DFT-r2SCAN gives a neutral Na vacancy (site 2 of 3) in Na3MoO3F3 in R3 (30-atom cell, from the pure elements) a ΔEf of 6.2 eV.